DFT results

When PtLa (#63) is calculated with DFT-r2SCAN, the maximum phonon frequency is 146 cm^-1, the average phonon frequency ⟨ω⟩ is 83 cm^-1, the ΘD from the first moment of the phonon DOS is 160 K, the largest phonon band gap is 0 cm^-1, the zero-point vibrational energy is 15.5 meV atom⁻¹ and the cV(298 K) is 0.147 J/(g K).
When Cr₂K₂O₇ (#15) is calculated with DFT-r2SCAN, the band center of the strongest IR absorption is 787 cm^-1, the intensity of the strongest IR band is 1494 km/mol, the combined IR intensity of all vibrational modes is 4502 km/mol and the largest ωLO among the polar modes is 1046 cm^-1.
We ran DFT-r2SCAN on Ba₃Ge₆O₁₂N₂ (#147) and found that its cV(298 K) is 0.400 J/(g K).
When p-type transport in AlScSr₂Se₅ (#36) is calculated with HSE06+SOC, the thermopower at 900 K for a doping level of 1e+18 cm⁻³ is 664 μV K⁻¹, the thermopower at 900 K for a doping level of 1e+19 cm⁻³ is 466 μV K⁻¹, the thermopower at 900 K for a doping level of 1e+20 cm⁻³ is 273 μV K⁻¹ and the thermopower at 900 K for a doping level of 1e+21 cm⁻³ is 110 μV K⁻¹.
When ScYO₃ (#73) (for T = 600 K) is calculated with DFT-r2SCAN, the phonon thermal conductivity is 3.9 W/(m K), the lattice thermal conductivity without isotope scattering is 3.9 W/(m K), the phonon thermal conductivity for a grain size of 100 nm is 3.1 W/(m K), the lattice heat diffusivity is 1.3 mm²/s, the volumetric heat capacity at constant volume is 2.90 MJ/(m³ K) and the anharmonic phonon linewidth as a percentage of phonon frequency (weighted by heat capacity) is 4.5.
When ScGe₂ (#141) is calculated with DFT-r2SCAN, the room-temperature resistivity is 24.0 μΩ·cm.
When holes in RbAlF4 (P4/mmm) is calculated with r2SCAN+SOC (remark: The holes are so heavy that they may hop rather than move in bands, which the calculation assumes), the maximum S²σ/τ at 300 K is 23 ×10¹⁰ W/(m K² s), the maximum S²σ/τ at 600 K is 31 ×10¹⁰ W/(m K² s) and the maximum S²σ/τ at 900 K is 34 ×10¹⁰ W/(m K² s).
We ran HSE06+SOC on electrons in Bi2O2Se (I4/mmm) and found that its thermopower at 300 K for a doping level of 1e+18 cm⁻³ is -298 μV K⁻¹, its thermopower at 300 K for a doping level of 1e+19 cm⁻³ is -124 μV K⁻¹ and its thermopower at 300 K for a doping level of 1e+20 cm⁻³ is -45 μV K⁻¹.
When CuLaSi (#194) is calculated with HSE06+SOC, the a-axis Seebeck coefficient αa (undoped, T = 300 K) is -13 μV K⁻¹, the a-axis Seebeck coefficient αa (undoped, T = 600 K) is -24 μV K⁻¹, the a-axis Seebeck coefficient αa (undoped, T = 900 K) is -29 μV K⁻¹, the thermopower S (undoped, c direction, 300 K) is -14 μV K⁻¹, the thermopower S (undoped, c direction, 600 K) is -32 μV K⁻¹ and the thermopower S (undoped, c direction, 900 K) is -53 μV K⁻¹.
When CoLi₂GeS₄ (#7) is calculated with r2SCAN and HSE06, the band center of the strongest IR absorption is 390 cm^-1, the intensity of the strongest IR band is 408 km/mol, the combined IR intensity of all vibrational modes is 2468 km/mol and the largest ωLO among the polar modes is 445 cm^-1.
We ran r2SCAN+rVV10 and r2SCAN on CaBi4S7 (Cm) and found that its band center of the strongest IR absorption is 84 cm^-1, its intensity of the strongest IR band is 1875 km/mol, its combined IR intensity of all vibrational modes is 9614 km/mol and its largest ωLO among the polar modes is 312 cm^-1.
When p-type transport in N-Nb₂O₅ is calculated with r2SCAN+SOC (remark: The holes are so heavy that they may hop rather than move in bands, which the calculation assumes), the thermopower at 600 K for a doping level of 1e+18 cm⁻³ is 763 μV K⁻¹, the thermopower at 600 K for a doping level of 1e+19 cm⁻³ is 565 μV K⁻¹, the thermopower at 600 K for a doping level of 1e+20 cm⁻³ is 366 μV K⁻¹ and the thermopower at 600 K for a doping level of 1e+21 cm⁻³ is 160 μV K⁻¹.